{"compound": "a 6-atom Pd cluster on Ru(0001), with a quarter layer of O in hcp hollows (2×2)", "system": "unreacted with the surface", "method": "r²SCAN+rVV10", "remark": "this method missed its lab check; a larger cell may hold a lower, longer shape; rests on an intact structure that is metastable against reacting with the surface; the slab's magnetism may be an artefact", "energy of the heaped or upright form less the flat-lying form [eV]": 0.89}
{"compound": "IrH(CO)4 + SiH4 → Ir(SiH3)(CO)4 + H2 (silylation, gas phase)", "method": "transition-state theory with Eckart tunneling on ωB97M-V//ωB97X-D3(BJ)", "remark": "not checked against measurements", "log10 of the reaction efficiency k/k_coll at 100 °C in the high-pressure limit": -37.7, "log10 of the reaction efficiency k/k_coll at 200 °C in the high-pressure limit": -30.7, "log10 of the reaction efficiency k/k_coll at 300 °C in the high-pressure limit": -26.0, "log10 of the reaction efficiency k/k_coll at 400 °C in the high-pressure limit": -22.7}
{"compound": "Nb", "space_group": "Im-3m", "system": "free-standing 0.67 nm thick (111) film, 7 atomic layers, 300 K, current along [10-1]", "method": "RPBE on rescaled r²SCAN geometries", "remark": "not checked against measurements; functionals differ widely on its moments", "ballistic electrical conductance per unit width with a rigid -0.2 eV shift of the Fermi level [G₀/nm]": 6.82, "ballistic electrical conductance per unit width with a rigid -0.1 eV shift of the Fermi level [G₀/nm]": 5.52, "ballistic electrical conductance per unit width with a rigid +0.1 eV shift of the Fermi level [G₀/nm]": 6.05, "ballistic electrical conductance per unit width with a rigid +0.2 eV shift of the Fermi level [G₀/nm]": 6.43}
{"compound": "aqueous oxidation of the Si-H bond of Si(BH3⁻)(SiH3)(OH)-H (a cluster model of silicon with boron) by H2O2", "system": "3 further explicit waters, etchant at 1 mol/L, one-step oxidation", "method": "ωB97M-V/SMD//B3LYP-D4", "remark": "this method missed its lab check", "free energy of the pre-reaction complex with respect to the isolated reactants at 25 °C [kJ/mol]": 24.6, "ΔG(separated reactants → product complex) at 25 °C [kJ/mol]": -419.8}
{"compound": "Cu at an Al site of the [1-10] Σ3 (112) symmetric tilt grain boundary in ordered L1_2 Al3Sc", "system": "one solute atom per 1.64 nm²", "method": "r²SCAN", "remark": "not checked against measurements; the host has moments that may be an artifact; the cut leaves faces that lie above the crystal's plain ones", "Rice-Wang embrittlement energy per solute atom, signed negative for embrittlers and positive for cohesion enhancers, solute not redistributed after cleavage [eV]": 0.40, "W_sep(segregated) − W_sep(clean), as-cleaved solute position [J m⁻²]": 0.04, "surface segregation energy from a substitutional site in bulk Al3Sc, solute left at its as-cleaved site (negative if bound) [eV]": 0.37}
{"compound": "H segregated to the coincidence interface between Mo(110) and body-centered cubic Ta(110)", "system": "one solute atom per 0.63 nm², matched at 9:8 surface cells, rotated by 19.5°, Ta strained by 1.1% and 1.1%", "method": "r²SCAN", "remark": "not checked against measurements; an idealized interface, with no sites tried inside the Ta; an atom of the conductor has entered the other material", "free-surface segregation energy from an interstitial site in bulk Mo (negative if bound) (solute on the Ta fracture surface) [eV]": -1.75}
{"compound": "argutite (germanium dioxide)", "system": "Hf incorporated on the Ge sublattice (Hf_Ge), neutral, averaged over directions", "method": "PBEsol (partly with r²SCAN force constants) + T-matrix and Boltzmann transport", "remark": "the same calculation in r2SCAN missed its lab check", "lattice thermal conductivity at 300 K for a defect concentration of 1 × 10¹⁷ cm⁻³ [W/(m·K)]": 44.9, "kL (300 K, defect conc. 1e18 cm⁻³) [W/(m·K)]": 44.7, "lattice thermal conductivity at 300 K for a defect concentration of 1 × 10¹⁹ cm⁻³ [W/(m·K)]": 42.7, "300 K lattice thermal conductivity at a defect density of 1E20 cm-3 [W/(m·K)]": 32.6, "lattice thermal conductivity at 300 K for a defect concentration of 1 × 10²¹ cm⁻³ [W/(m·K)]": 15.1}
{"compound": "HF2⁻ attack in aqueous solution that breaks the Si–Si bond of Si(OH)F-Si on a (100)-type edge of a ten-atom silicon cage passivated with hydrogen", "system": "3 further explicit waters, etchant at 1 mol/L, associative path", "method": "ωB97M-V/SMD//B3LYP-D4", "remark": "this method missed its lab check", "electronic energy of the reactant complex relative to the isolated reactants [kJ/mol]": -47.5, "electronic energy change from the separated reactants to the first transition state (forming the Si-F bond) [kJ/mol]": -36.2, "relative electronic energy of the first intermediate (adduct, separated reactants = 0) [kJ/mol]": -67.8, "Eel(TS2, Si–Si breaking) − Eel(separated reactants) [kJ/mol]": -35.1, "INT2 electronic energy relative to infinitely separated reactants (bond broken, new substituent on the central atom) [kJ/mol]": -36.9, "ΔE(TS3, H transfer) relative to isolated reactants [kJ/mol]": -21.9}
{"compound": "wurtzite cadmium sulfide", "system": "Cl at an interstitial site (Cl_i)", "method": "r²SCAN+rVV10", "Bader charge of the Cl atom in charge state +1 [e]": -0.31, "Bader charge of the Cl atom in charge state -1 [e]": -0.70}
{"compound": "amorphous In-Ga-Zn oxide (In:Ga:Zn = 3:2:1)", "system": "In atom (neighbours O at 2.08, 2.16, 2.20, 2.25, 2.26 and 2.30 Å; nearest metal In at 3.09 Å; 4.39 Å from the defect) at an O vacancy holding two H (charge +1; as H2; the missing O was bonded to 2 In, 1 Ga and 1 Zn; nearest metals Ga at 2.0 Å, Zn at 2.6 Å, In at 2.8 Å, In at 3.1 Å and In at 3.6 Å)", "method": "r²SCAN", "remark": "a learned potential made the glass; it may ionize in a larger cell; this form is never the stable one in HSE06", "s contribution to the local spin moment in the PAW sphere [electrons]": 0.002, "on-site p spin magnetisation within the PAW radius [electrons]": 0.001, "d-orbital spin population in the atom's PAW sphere [electrons]": 0.001}
{"compound": "pristine Ir(111)", "system": "Cl atom (bonded to B) of intact adsorbed BCl3, coverage 0.98 per nm²", "method": "RPBE ΔSCF on r²SCAN+rVV10 geometries", "remark": "its lab check passed, but had no case like this; at best metastable, as a reacted form is lower", "Cl 2p3/2 binding energy (referenced to the Fermi level, calibrated to one measured line) [eV]": 198.56}
{"compound": "N2 on the hydroxylated (111) surface of cubic bixbyite Y2O3, 3.1 bridging OH nm⁻²", "system": "coverage 0.52 per nm², intact", "method": "r²SCAN+rVV10", "remark": "not checked against measurements", "binding energy to the surface (negative if bound) [eV]": -0.27}
{"compound": "fluorinated wurtzite ZnO(10-10) with 11.9 F/nm²", "system": "reaction Zn(NMe2)2* → Zn vacancy + Zn(NMe2)2(g) at a top Zn atom (originally bonded to 4 F and 1 O), 1.34 nm² cell", "method": "r²SCAN+rVV10", "remark": "not checked against measurements; the last uptake includes an O atom's return to its site; the surface is metastable, as it has a lower form", "energy required for desorption of the etch product [eV]": 3.59}
{"compound": "In-Ga-Zn oxide (amorphous, 10:1:1 metal atomic ratio)", "system": "O atom (bonded to 2 In, 1 Ga and 1 Zn at 1.95 to 2.33 Å), defect-free, quenched sample 2", "method": "HSE06 on r²SCAN geometries", "remark": "such values missed their lab check; a learned potential made the glass", "¹⁷O NMR quadrupolar coupling parameter C_Q [MHz]": 2.91}
{"compound": "zinc blende indium phosphide", "system": "W at an interstitial site (W_i)", "method": "r²SCAN+rVV10", "Bader charge of the W atom in charge state +4 [e]": 0.99, "Bader charge of the W atom in charge state +3 [e]": 0.86, "Bader charge of the W atom in charge state +2 [e]": 0.70, "Bader charge of the W atom in charge state +1 [e]": 0.59}
{"compound": "Be2Ta3", "space_group": "P4/mbm, no. 127", "method": "r²SCAN + spin-orbit coupling", "remark": "not checked against measurements; the phonons aren't converged", "λ": 0.632, "transport electron-phonon coupling constant λtr along a": 0.643, "λtr,c": 0.708, "Allen-Dynes logarithmic average phonon frequency [meV]": 15.9}
{"compound": "interstitial S in the subsurface of Si-terminated CoSi2(111)", "system": "2.0 S atoms/nm², most stable site 2.58 to 5.16 Å deep", "method": "r²SCAN+rVV10 on rescaled rev-vdW-DF2 geometries", "remark": "the same calculation in rev-vdW-DF2 missed its lab check on pure metals; the thin clean slab is slightly more stable with its upper planes slid; metastable, as a structure with a displaced host atom lies over 1 eV lower", "energy change on absorbing S from H2S(g) and releasing H2(g) (negative if energetically favourable) [eV]": 3.66, "relative energy (on-surface sulfur taken as zero) [eV]": 4.79}
{"compound": "isolated system of one neutral xenon atom and one neutral cesium atom", "system": "lowest electronic state found, relative to the separate atoms", "method": "scalar-relativistic ωB97M-V", "remark": "not checked against measurements", "potential energy of interaction with the atoms 3.75 Å apart [eV]": 0.073, "potential energy of interaction with the atoms 4 Å apart [eV]": 0.033}
{"compound": "Σ9 (114)[1-10] symmetric tilt grain boundary in bcc W", "system": "pulled along its normal at 0 K with the lateral lattice held, 34-site bicrystal 4.5 Å across at its narrowest with boundaries 13 Å apart, 450 eV cutoff", "method": "r²SCAN", "remark": "not checked against measurements; usually a few % past an instability", "ideal tensile strength (maximum normal stress) [GPa]": 34.2}
{"compound": "(0001)-oriented β-Si3N4 with 6.0 NH2 and 6.0 NH surface species per nm²", "system": "band of the antisymmetric N-H stretch of hydrogen-bonded NH2 bonded to Si (one mode per cell) at the reacting site after the step N-H* + MoCl5 → N-MoCl4* + HCl, 1.5 nm² cell", "method": "PBEsol", "remark": "the product may have lower forms", "average bond length for the stretching mode [Å]": 1.028}
{"compound": "the aqueous cleavage of the Ga-P bond of Ga(OH)2(H2O)-PH2 (a cluster model of GaP) by water", "system": "4 further explicit waters, in pure water, hydrolysis", "method": "ωB97M-V/SMD//B3LYP-D4", "remark": "this method missed its lab check; the metal has fewer neighbors than in many solids, so may react far more easily than its film; the metal may hold too few waters; ωB97M-V's barriers on metals are below measured ones", "Gibbs free energy of activation ΔG‡ at 25 °C for the greatest climb from the reactants or any previously reached minimum [kJ/mol]": 74.8, "common logarithm of the transition-state theory (TST) rate per bond per second in pure water at 25 °C": -0.3}
{"compound": "amorphous In-Ga-Zn oxide (In:Ga:Zn = 4:1:1)", "system": "O atom (bonded to 3 In; 3.29 Å from the defect) at an O vacancy (charge 0; the missing O was bonded to 1 In, 1 Ga and 2 Zn; nearest metals Ga at 1.6 Å, In at 1.7 Å, Zn at 2.4 Å, Zn at 2.5 Å and Zn at 3.5 Å)", "method": "r²SCAN", "remark": "not checked against measurements; a learned potential made the glass; with the core hole its sign may differ", "O 1s binding energy shift in the initial-state approximation, relative to the O mean in the pristine film [eV]": -0.80, "initial-state chemical shift of the O 1s XPS binding energy from the same atom's defect-free value [eV]": 0.06}
{"compound": "an N vacancy near the interface of Si3N4 on Si(001)", "system": "0.1 Å into the Si from interface 1, total charge +1, reaction: among the atoms of the N vacancy + H2, a step that breaks H-H and forms Si-H and Si-H", "method": "HSE06 + transition-state theory with a kT/h prefactor", "remark": "one path at one site in one model; a more direct path may be much lower; not checked against measurements", "log10 of the ZPE-corrected forward rate constant in s⁻¹ at 125 °C": 9.2, "log10 of the ZPE-corrected forward rate constant in s⁻¹ at 400 °C": 10.9, "log10 of the backward rate constant in s⁻¹, including ZPE correction, at 125 °C": -15.2, "log10 of the backward rate constant in s⁻¹, including ZPE correction, at 400 °C": -3.5}
{"compound": "sinoite (disilicon dinitride oxide)", "system": "vacancy–vacancy complex (v_O–v_O), charge +1, spin 1/2, about Cs symmetry", "method": "r²SCAN on HSE06 geometries", "remark": "this charge is never the stable one", "total spin population on the N atoms [electrons]": 0.36, "total spin population on the O atoms [electrons]": 0.03, "total spin population on the Si atoms [electrons]": 0.61}